An O atom (neighbours Ga at 1.84 Å (which has 4 O), Zn at 1.96 Å (4 O), In at 2.15 Å (5 O)) in amorphous InGaZnO4 of low density (5.53 g/cm³) (defect-free, quenched sample 4, 1 eV broadening, energy scale calibrated to ZnO's measured peak) was studied in r2SCAN with a full core hole (remark: such values missed their lab check; a learned potential made the glass), where its O K-edge onset energy (σ = 0.25 Mb) equals 531.69 eV, its intensity-weighted mean energy of the O K-edge absorption (528–548 eV) equals 538.53 eV, its O K-edge XAS peak position (1st of 4 peaks) equals 533.3 eV, its O K-edge XAS peak position (peak 2 of 4) equals 538.5 eV, its O K-edge absorption peak energy (3rd of 4 peaks) equals 540.8 eV and its energy position of peak 4 of 4 in the O K-edge X-ray absorption near-edge structure equals 545.4 eV.

Within RPBE, diffusion of the Si self-interstitial along the (011) twin boundary in MnP-type NiSi (remark: not checked against measurements; the defect's lowest form includes an antisite, and might come apart) is found to have an E$_{m}$ along [100] of 0.74 eV, an E$_{m}$ along [01$\bar{1}$] of 0.74 eV, a lowest activation energy for migration along the boundary minus that in the bulk of -0.31 eV and a migration barrier in the easiest direction minus the bulk's, plus the segregation energy of -0.72 eV.

YNiAl$_{4}$ [#63] (geometry optimized at the r²SCAN level, axis convention a < c < b) was studied in r2SCAN + Boltzmann transport with a constant mean free path (remark: this method missed its lab check; so anisotropic that a polycrystal's value can lie far from the mean), where its apparent carrier concentration from the magnitude of the mean Hall coefficient at 295 K equals 2.90 ×10²² cm⁻³ and its Hall mobility per nanometre of carrier mean free path (T = 295 K) equals 1.29 cm²/Vs.

Within HSE06, Ga on Al's site in MgAl2O4 spinel [Fd-3m] (remark: this charge state isn't settled) is found to have a d$_{min}$(Ga–O), q = 0 of 1.97 Å, a distance of the Ga atom from the lattice site, charge 0 of 0.00 Å, a d$_{min}$(Ga–O), q = -2 of 2.21 Å and a distance of the Ga atom from the lattice site, charge -2 of 0.31 Å.

Al segregated at the Σ5 (310)[001] symmetric tilt grain boundary in bcc Mo (0.78 nm² per solute atom) was studied in RPBE (remark: the same calculation in r2SCAN missed its lab check), where its minimum segregation energy over all sites, relative to a substitutional site in bulk Mo (negative if bound) equals -0.12 eV.

the aqueous cleavage of the Si-O bond of SiF2-O in the ring SiF2O(SiH2O) (a cluster model of strained SiO2) by acid hydrolysis with H3O⁺ (1 M etchant, 3 more waters treated explicitly, associative channel) was studied in ωB97M-V/SMD//B3LYP-D4 (remark: this method missed its lab check; no saddle was found, so a constrained structure stands in for it; probably too high, as the hydronium must stay beside the bond), where its activation free energy from the separated reactants to the first transition state (Si–O bond formation) at 25 °C equals 37.3 kJ/mol.

Within RPBE//rev-vdW-DF2, SiH$_{3}$Cl* → SiH$_{2}$Cl* + H* on the Si-terminated tetragonal MoSi$_{2}$(112) surface is found to have an E$_{TS}$ relative to the gas-phase reactant of 0.48 eV.

A Hf atom (bonded to 4 I, and to 3 O of the surface) of intact adsorbed HfI4 on amorphous Al$_{2}$O$_{3}$ with 7.2 OH groups/nm² (surface coverage 0.90 nm⁻²) was studied in HSE06 ΔSCF on r2SCAN+rVV10 geometries (remark: not checked against measurements; one small patch, and a learned potential made the glass; the surface is metastable, as it has a lower form; a bond of the surface opens; less sure for a transition metal in a compound), where its ΔE$_{B}$(Hf 4f7/2) relative to Hf bound to 4 I in HfI$_{4}$(g) equals -1.49 eV.